First-principles data

- Na₄MnTeO₆ (space group No. 5): r2SCAN+U mean Bader basin volume (Na) 7.9 Å³, mean Bader basin volume (Mn) 10.5 Å³, mean Bader basin volume (Te) 8.8 Å³, mean Bader basin volume (O) 15.2 Å³